First-principles data

crystal  symmetry  system  method  result
AgIn₂AsS₂  I-4m2, tetragonal  -  hybrid DFT (HSE06)  mean atomic volume 26.0 Å3/atom
CaNiGa₂  Cmcm, orthorhombic  (010) facet, no spin  DFT (r2SCAN)  work function 2.40 eV
Y₃GaS₂  C2/m, monoclinic  -  hybrid DFT (HSE06)  ΔHf -1.67 eV per atom
PbBi₂Nb₂O₉  I4/mmm, tetragonal  -  a calculation of effective masses (r2SCAN on HSE06's structure, without spin-orbit coupling)  energy of the next band above the CBM at the same k-point, relative to the CBM 0.00 eV; smallest separation ΔE_min to the next band for near-edge hole states 0.72 eV; hole effective mass in the lightest direction 0.56 m0; depth of the highest opposite-spin valence state below the valence band maximum 0.00 eV; splitting between the top two valence bands at the VBM 0.80 eV
BeCdSn₂P₄  I-4, tetragonal  -  strained cells' stresses (r2SCAN+rVV10)  P-wave modulus M as provided to AMSET 129 GPa
Cs₂GeTe₃  C2/m, monoclinic  -  r2SCAN+rVV10  compression modulus 11 GPa
Ta₆Zn₇  R-3m, rhombohedral  (01-18) facet  DFT (r2SCAN)  work function 4.36 eV
AgCuZnSnTe₄  I-4, tetragonal  -  r2SCAN+rVV10  mean atomic volume 29.8 Å3/atom
NaInTi(PO₄)₂(SO₄)  Cc, monoclinic  -  DFT (r2SCAN)  magnetization M 0.00 μB/atom
LaCuS2  P21/c  -  DFT (r2SCAN)  magnetization M 0.00 μB/atom
Ti₄Re₃Al  Pmmm, orthorhombic  -  DFT (r2SCAN)  shear modulus μ 79 GPa; Young's modulus of elasticity 211 GPa
KSrNb₂O₆F  Ima2, orthorhombic  temperature: 300  Boltzmann equation in the hybrid HSE06  HSE06 lattice thermal conductivity κ_lat at 300 K, averaged over x, y and z 2.05 W/mK; lattice contribution to the thermal conductivity at 300 K, minimized over direction (Boltzmann equation, HSE06 hybrid functional) 1.71 W/mK; κL anisotropy (max/min) at 300 K from the HSE06 phonon BTE 1.48; mode-averaged relative phonon linewidth ⟨Γ/ω⟩ (HSE06 + BTE, 300 K) 4.25 %; relative coherence contribution to the lattice thermal conductivity at 300 K (BTE, HSE06) 36.29 %
LaTa₄O₁₂  Im-3m, cubic  -  DFT (r2SCAN)  current spin polarisation (positive for majority spin) -86 %; minimum directional plasma frequency 0.54 eV; plasma frequency maximized over polarization directions 0.54 eV; electron mean free path–resistivity product λρ_0 182.5 10⁻¹⁶ Ω m²; ρ × λ (best axis) 182.5 10⁻¹⁶ Ω m²; highest ρλ among the transport axes 182.5 10⁻¹⁶ Ω m²
Bi₆ZrO₁₂  P1, triclinic  -  a calculation of effective masses (r2SCAN on HSE06's structure, without spin-orbit coupling)  splitting between the top two valence bands at the VBM 0.35 eV
NaBa₃PdO₆  R-3c, rhombohedral  -  DFT (r2SCAN)  calculated VBM–CBM gap 0.00 eV
Sc₃RuC₄  Immm, orthorhombic  (101) facet  DFT (r2SCAN)  surface energy γ 2.14 J m-2
D024 TiPt3  P63/mmc  -  DFT (r2SCAN)  ΔHf -0.92 eV per atom
MgBe2Se3  Cc  temperature: 300, mass of: Mg, mass: 65.4  Boltzmann equation in r2SCAN, with Mg's mass set to 65.4  orientation-averaged phonon thermal conductivity at 300 K from the Boltzmann transport equation using r²SCAN and a modified mass for one element 12.67 W/mK; lattice thermal conductivity along the most conductive direction at 300 K (BTE, r2SCAN, atomic mass of one element changed) 13.06 W/mK; minimum over directions of the lattice thermal conductivity κl at 300 K from r2SCAN Boltzmann transport with mass substitution on one element 12.40 W/mK; lattice thermal conductivity anisotropy κ_max/κ_min at 300 K with one element's mass changed (BTE, r2SCAN) 1.05; r2SCAN BTE isotope-pure κph at T = 300 K, averaged over directions, with one element assigned a different mass 13.54 W/mK; mean fractional linewidth ⟨Γ/ω⟩ at T = 300 K from the phonon BTE (r2SCAN, one element assigned a different mass) 0.68 %
ZrTe₃  P2₁/m, monoclinic  -  r2SCAN+rVV10  shear modulus μ 19 GPa; Young's modulus of elasticity 48 GPa
SrNb₂O₆  Pbcn, orthorhombic  -  Boltzmann equation in the hybrid HSE06  relative coherence contribution to the lattice thermal conductivity at 300 K (BTE, HSE06) 15.17 %; κL anisotropy (max/min) at 300 K from the HSE06 phonon BTE 2.21; smallest principal value of the lattice thermal conductivity tensor at 300 K (HSE06) 2.17 W/mK; mode-averaged relative phonon linewidth ⟨Γ/ω⟩ (HSE06 + BTE, 300 K) 2.34 %; average lattice thermal conductivity at 300 K from the Boltzmann transport equation (HSE06) 3.24 W/mK
Nd₂CoPtO₆  P2₁/c, monoclinic  -  r2SCAN+U  shear modulus μ 57 GPa; Young's modulus of elasticity 154 GPa
BaCd₂O₃  Immm, orthorhombic  -  DFT (r2SCAN)  magnetization M 0.00 μB/atom
ZnGaPS  R3m, rhombohedral  -  the Bethe-Salpeter equation for an X-ray absorption spectrum (on r2SCAN's bands)  BSE absorption cross-section at the first S K-edge peak 0.31 Mb
GaSn₂Bi  R3m, rhombohedral  (01-12) facet  r2SCAN+rVV10  surface energy γ 0.64 J m-2